crystal & space group & functional & result \\
\hline
Ag₅Li₆Zn & No. 12 & r²SCAN & spectral width of the hyperbolic regime 0.00 eV; avg. Im ε_inter for λ from 800 to 2500 nm 31 \\
CaK₂S₄Th & No. 10 & r2SCAN+rVV10 & formation energy -2.1 eV per atom \\
F₂MgMnO₈P₂V & No. 1 & r2SCAN+U shifted to the HSE06 gap & computed offset of the absorption onset above the band gap 0.02 eV; direct absorption edge (α = 10 μm⁻¹) 2.18 eV; direct optical absorption coefficient α at λ = 589 nm 0.00 per μm; η_max of an ideal 0.5 μm thick solar cell (direct transitions only) 15.2 % \\
Cl₈H₂HfTl & No. 12 & r2SCAN+rVV10 & imaginary dielectric function ε2 (interband only) at 0.5 eV 0.00; imaginary dielectric function ε2 (interband only) at 0.75 eV 0.00; imaginary dielectric function ε2 (interband only) at 1 eV 0.01; imaginary dielectric function ε2 (interband only) at 1.25 eV 0.07; imaginary dielectric function ε2 (interband only) at 1.5 eV 0.20; imaginary dielectric function ε2 (interband only) at 2 eV 0.42 \\
protoenstatite (MgO₃Si) & - & r²SCAN & Vzz at the Si nucleus -4.04 ×10²¹ V/m²; EFG asymmetry parameter η at the Si site 0.43 \\
CaF₃Na & No. 62 & r²SCAN & volume per atom 14 Å3/atom \\
Au₂Pd₃Pt & No. 123 & r²SCAN & avg. Im ε_inter for λ from 800 to 2500 nm 46 \\
Co₃Mn₄Ru & No. 47 & r²SCAN & orbital-resolved DOS at EF for Mn 3d (eV⁻¹ per Mn atom) 0.56; orbital-resolved DOS at EF for Co 3d (eV⁻¹ per Co atom) 0.60; orbital-resolved DOS at EF for Ru 4d (eV⁻¹ per Ru atom) 1.32 \\